(110) surface of germanium with every outermost atom terminated by a single hydrogen atom, etch step (*Ge)(*GeH)2Ge(NH2) + HCl(g) → (*Ge)(*GeH)GeCl(NH2) + *GeH2 (HCl breaking the Ge-Ge chain bond), simulation cell of 1.36 nm² | r2SCAN+rVV10 (remark: not checked against measurements; a proton is already shared or passed in the adsorbed state) | binding energy of the reactant to the surface (negative if bound): -0.67 eV
α-cristobalite SiO2(101) with 4.9 single silanols per nm², reaction OH* + EtOH → OEt* + H2O (surface group's replacement), 1.63 nm² cell | rev-vdW-DF2//r2SCAN+rVV10 (remark: not checked against measurements) | initial-state adsorption energy ΔE$_{ads}$ (negative if energetically favourable): -0.83 eV | reaction energy with reactants and products at infinite separation: -0.05 eV | reaction energy from separated reactants to separated products at the most favorable site found: -0.14 eV | E(adsorbed products before desorption) − E(separated reactants): -0.78 eV | desorption energy E$_{des}$ of the gaseous product: 0.74 eV
Si(111), with one H on each top Si atom, etch step (*Si)3SiBr + HCl(g) → (*Si)2SiBrCl + *SiH (HCl breaking the Si-Si back bond), 1.15 nm² cell | r2SCAN+rVV10 (remark: not checked against measurements) | binding energy of the reactant to the surface (negative if bound): -0.19 eV | reaction energy from separated reactants to product at the most favorable site found: 0.38 eV